When a Zn atom (neighbours O at 1.92, 1.95 and 1.97 Å; H at 1.63 Å; nearest metal Ga at 3.09 Å; 1.63 Å from the defect) at an O vacancy holding one H (charge -1; as H on metal; the missing O was bonded to 1 Ga and 3 Zn; nearest metals Zn at 1.7 Å, Zn at 1.9 Å, Ga at 2.2 Å, Zn at 2.6 Å and Ga at 3.2 Å) in amorphous Ga-Zn-O with Ga:Zn = 1:1 is calculated with r2SCAN ΔSCF (remark: not checked against measurements; a learned potential made the glass; metals trap two of the electrons; without the cell's charged background, about 0.2 eV higher per unit of positive charge), the Zn 2p core-level binding energy shift relative to the Zn average in the defect-free film is -0.21 eV.
We ran RPBE on r2SCAN+rVV10 geometries on an MFM capacitor at 0 V (ferroelectric: Pca21 Hf<sub>0.5</sub>Zr<sub>0.5</sub>O<sub>2</sub> (001), both electrodes: Si-terminated CoSi<sub>2</sub> (001)) (12 cation layers thick, ordered alloy, fluorite-type CoSi<sub>2</sub> strained to match the film, abrupt interfaces, single domain, polarization referenced to cubic fluorite) (remark: not checked against measurements; the electrode is strained by up to 5.1%) and found that its internal electric field along the film normal (positive along the polarization) is 0.1 MV/cm.
We ran PBEsol on HSE06 geometries on a phosphorus–bismuth defect pair (P<sub>Ge</sub>–Bi<sub>Ge</sub>) in Ge (germanium) (at the measured lattice, charge +1, spin 1/2, about Cs symmetry, nucleus: Bi with 3 Ge at 2.70 Å and 1 P at 2.76 Å, part of the defect, 2.76 Å from the atom with the most spin) (remark: this charge is never the stable one; the isotropic part lacks core polarization) and found that its A<sub>iso</sub>(²⁰⁹Bi) is 4647 MHz and its anisotropic ²⁰⁹Bi hyperfine constant b (A∥ = a + 2b) is 63.5 MHz.
We ran r2SCAN on the 11 O atoms (those within 4 Å of the defect) at an O vacancy (charge 0; the missing O was bonded to 4 Zn; nearest metals Zn at 1.6 Å, Zn at 1.9 Å, Zn at 1.9 Å, Zn at 3.0 Å and In at 3.6 Å) in a-In–Ga–Zn–O with cation ratio In:Ga:Zn = 1:1:4 (remark: not checked against measurements; a learned potential made the glass) and found that its mean initial-state ΔE<sub>B</sub>(O 1s) relative to the same atoms with no defect is -0.04 eV.
When an H atom (neighbours In at 1.83 Å (which has 5 O), In at 1.98 Å (5 O); nearest O at 2.42 and 2.55 Å) at interstitial H (charge -1; as H on metal; nearest metals In at 1.8 Å, In at 2.0 Å, In at 3.0 Å, In at 3.4 Å and Ga at 3.5 Å) in amorphous In-Ga oxide (In:Ga = 2:1) is calculated with LAK on r2SCAN geometries (remark: such values missed their lab check, which had only other elements; a learned potential made the glass; usually not the lowest form at this charge; includes a lasting rearrangement of the glass), the ²H quadrupole coupling C_Q (eQV_zz/h) is 0.060 MHz and the asymmetry parameter η of the electric field gradient tensor is 0.31.
When a C atom (bonded to 3 C and N; C-C 1.52 to 1.53 Å, C-N 1.53 Å) of intact adsorbed SiH2(NHtBu)2 on clean NiSi(010) (Pnma setting, b the shortest axis) (areal coverage of 0.44 per square nanometer) is calculated with r2SCAN+rVV10 (remark: the thin slab distorts; the surface is metastable, as it has a lower form), the Δz above the uppermost heavy atom of the adsorbate-free surface is 3.0 Å.
We ran HSE06 on a rhodium substitutional on arsenic in monoclinic arsenic triselenide (at the 4e position coordinated by 3 Se atoms, mean bond length 2.42 Å, using elemental reservoirs) (remark: a hybrid suits this metal reservoir poorly; not checked against measurements) and found that its formation energy at the VBM for charge state -4 is 7.24 eV.
We ran HSE06-D3(BJ)//r2SCAN+rVV10 on the reaction Ba* + 2 F* + SiH4(g) → Ba vacancy + BaHF(g) + SiH3F(g) at a top Ba atom (originally bonded to 7 F) on (111) surface of BaF<sub>2</sub> (surface unit cell of 1.48 nm²) (remark: r2SCAN+rVV10 missed its lab check on which materials etch) and found that its total reaction energy per atom removed is 7.09 eV.
We ran r2SCAN on a phosphorus substitutional on oxygen in ZnO (zinc oxide) (net magnetization 0 μB (q = +3), 1 μB (q = +2), metastable geometry for q = +3) (remark: the same atoms are lower as another defect; it has rearranged away from the named sites; one charge is never the lowest (negative U); one vibration describes it poorly; from an extrapolated curve; such values missed their lab check) and found that its S (q = +3, from the q = +2 geometry) is 47 and its S (q = +2, from the q = +3 geometry) is 49.
We ran PBEsol on HSE06 geometries on Ge on C's site next to O on C's site in C (Fd-3m) (charge +1, spin 1/2, about Cs symmetry, nucleus: Ge with 1 O at 1.77 Å and 3 C at 1.77 to 1.78 Å, part of the defect, 2.73 Å from the atom with the most spin) and found that its ⁷³Ge quadrupolar coupling constant is -149 MHz and its Voronoi spin population of the atom is 0.013 electrons.
We ran r2SCAN on a Ga atom (bonded to 4 O; 3.20 Å from the defect) (the lower in shift of 2 such) at an O vacancy holding one H (charge +1; as H on metal; the missing O was bonded to 3 Ga; nearest metals Ga at 1.8 Å, Ga at 1.8 Å, Ga at 3.3 Å, Ga at 3.4 Å and Ga at 3.4 Å) in amorphous In-Ga-Zn oxide (In:Ga:Zn = 1:3:2) (remark: not checked against measurements; a learned potential made the glass; without the cell's charged background, about 0.2 eV higher per unit of positive charge; with the core hole its sign may differ) and found that its Ga 1s BE shift (initial state only) vs. mean Ga BE of the defect-free film is -0.05 eV and its initial-state Ga 1s core-level shift (CLS) from the same atom's binding energy in the pristine structure is -0.03 eV.
When a nitrogen–nitrogen defect pair (N<sub>O</sub>–N<sub>O</sub>) in monoclinic zirconia (charge -1, spin 1/2, on the O site with 4 Zr at a mean 2.21 Å and the O site with 4 Zr at a mean 2.21 Å, about Ci symmetry, nucleus: O with 4 Zr at 2.15 to 2.30 Å, 2.79 Å from the atom with the most spin, mean of 2 alike) is calculated with r2SCAN on HSE06 geometries (remark: this charge is never the stable one; the sign means little, as η is near 1), the C<sub>Q</sub>(¹⁷O) is 0.67 MHz.
When a single Au adatom on Ir(110) is calculated with transition-state theory on RPBE with PBEsol's prefactor (remark: the same calculation in r2SCAN+rVV10 missed its lab check on barriers), the single-path hopping rate in the second most favorable direction at 25 °C is 38 s⁻¹, the single-path hopping rate in the second most favorable direction at 100 °C is 5600 s⁻¹, the single-path hopping rate in the second most favorable direction at 250 °C is 1.7e+06 s⁻¹ and the single-path hopping rate in the second most favorable direction at 400 °C is 3.9e+07 s⁻¹.
When P21/c HfO<sub>2</sub> with 6.25% of the cations replaced by Sn (ε<sub>xx</sub> = ε<sub>yy</sub> = 0% referred to the polar phase's (111) plane, this phase's own lowest-energy orientation, one SQS realization, Hf<sub>30</sub>Sn<sub>2</sub>O<sub>64</sub>) is calculated with HSE06 on r2SCAN+rVV10 geometries (remark: not checked against measurements; the monoclinic phase is strongly distorted), the HOMO energy relative to the polar Pca2_1 film, anion-aligned is -0.14 eV and the CBM position referenced to the CBM of the polar Pca21 film, using anion alignment is 0.06 eV.
When the etch step *PH2 + *PH → *P + PH3(g) (PH3 forming from PH2 and a neighbouring PH; once the site has reacted with 3 HBr) on pristine GaP(110) (1.25 nm² supercell) is calculated with HSE06-D3(BJ)//r2SCAN+rVV10 (remark: its k-points omit Γ, so the gap may be too wide; the product's form varies between like surfaces), the computed electronic band gap of the thin slab model at the end of the step, including surface states, with any evolved gas removed is 2.07 eV, the E<sub>HOMO</sub> of the reacted slab (E<sub>vac</sub> = 0, any gas product removed) is -6.74 eV and the vacuum-aligned lowest unoccupied level of the product slab, free of gaseous products is -4.67 eV.
When surface-bound SiCl<sub>2</sub>CH<sub>3</sub> on silicon-terminated Mo<sub>5</sub>Si<sub>3</sub>(110) is calculated with optB88-vdW//rev-vdW-DF2 (remark: the same calculation in rev-vdW-DF2 missed its lab check), the formation energy w.r.t. CH<sub>4</sub>(g) + SiH<sub>4</sub>(g) + HCl(g) + H<sub>2</sub>(g) is -2.61 eV.